Calculated properties

Formula; System; Functional; Remark; Result
β-phase Si3N4(0001) covered by 6.0 OH and 6.0 NH per nm²; reaction Mo(MeCp)(CO)2(NO) → Mo(MeCp)(CO)(NO)* + CO (Mo(MeCp)(CO)2(NO) = dicarbonyl(methylcyclopentadienyl)(nitrosyl)molybdenum), 1.50 nm² of surface per supercell; r2SCAN+rVV10; the slab has a lower form; length of the new Mo-O bond in the product 2.23 Å
OH-terminated amorphous Al2O3 (7.2 OH nm⁻²); reaction O-H* + MoCl5 → O-MoCl4* + HCl, 1.11 nm² of surface per supercell; r2SCAN+rVV10; "one patch of a glass that a learned potential made; other bonds change too; the slab has a lower form"; length of the new Mo-O bond in the product 1.71 Å
bare hexagonal La2O3(0001); reaction MoO2Cl2 → MoO2Cl* + Cl* (dissociative adsorption), slab model with a 1.20 nm² lateral cell; r2SCAN+rVV10; -; "length of the new Mo-O bond in the product 2.22 Å; length of the new Cl-La bond in the product 3.01 Å"
hydroxylated monoclinic HfO2(-111) surface with terminal and bridging OH densities of 2.3 and 2.3 nm⁻², respectively; reaction O-H* + MoCl5 → O-MoCl4* + HCl (first ligand exchange), slab model with a 1.31 nm² lateral cell; r2SCAN+rVV10; other bonds change too; length of the new Mo-O bond in the product 1.89 Å
hydroxylated monoclinic ZrO2(-111), with 4.5 bridging OH per nm²; reaction O-H* + MoCl5 → O-MoCl4* + HCl, 1.33 nm² cell; r2SCAN+rVV10; -; length of the new Mo-O bond in the product 1.72 Å
amorphous MoO3 with 4.1 OH per nm² (a model of molybdenum's native oxide); reaction OH* + Hacac → acac* + H2O (Hacac = acetylacetone (enol)), 1.46 nm² cell; r2SCAN+rVV10; one patch of a glass that a learned potential made; length of the new Mo-O bond in the product 1.88 Å
hydroxylated (101) surface of α-cristobalite SiO2, 4.9 OH nm⁻², all single silanols; "reaction O-SiMe3* + MoO2Cl2 → O-MoO2Cl* + SiMe3Cl (inhibitor's displacement; following O-H* + SiMe3(NMe2) → O-SiMe3* + HNMe2; the grafted Si is bonded to one O of the surface), slab model with a 1.63 nm² lateral cell"; r2SCAN+rVV10; -; length of the new Mo-O bond in the product 1.86 Å
TiN(111) with a full monolayer of O at the next-layer N lattice sites and 1/3 ML H bonded to O; reaction Mo(MeCp)(CO)2(NO) → Mo(MeCp)(CO)(NO)* + CO (Mo(MeCp)(CO)2(NO) = dicarbonyl(methylcyclopentadienyl)(nitrosyl)molybdenum), 0.93 nm² of surface per supercell; r2SCAN+rVV10; -; length of the new Mo-O bond in the product 2.23 Å
Cu2O(100) with 5.6 bridging OH per nm² (a model of copper's native oxide); reaction Mo(MeCp)(CO)2(NO) → Mo(MeCp)(CO)(NO)* + CO (Mo(MeCp)(CO)2(NO) = dicarbonyl(methylcyclopentadienyl)(nitrosyl)molybdenum), 1.43 nm² cell; r2SCAN+rVV10; -; length of the new Mo-O bond in the product 2.13 Å
amorphous WO3 with 4.1 OH per nm² (a model of tungsten's native oxide); reaction O-H* + MoCl5 → O-MoCl4* + HCl, 1.46 nm² cell; r2SCAN+rVV10; one patch of a glass that a learned potential made; length of the new Mo-O bond in the product 1.98 Å
amorphous RuO2 film on Ru(0001) bearing 3.8 OH/nm² (model of the native oxide on Ru); reaction O-H* + MoF6 → O-MoF5* + HF, 1.57 nm² of surface per supercell; r2SCAN+rVV10; "one patch of a glass that a learned potential made; the reference surface relaxed to a lower form"; length of the new Mo-O bond in the product 1.87 Å